DFT results

When ordered Ta0.5Nb0.5Mo (P4/mmm) is calculated with r2SCAN meta-GGA, the V/N is 16.6 Å^3/atom.